DFT results

## F5KSbTl [Cmcm, no. 63]
HSE06 hybrid DFT results
computed E_g (direct): 5.02 eV

## Cd3S4Zn [Pmn2_1, no. 31]
HSE06 hybrid DFT results
computed E_g (direct): 2.38 eV
crystallographic density D_x: 4.59 g/cm^3
E_compound − E_competing phases: 5 meV atom⁻¹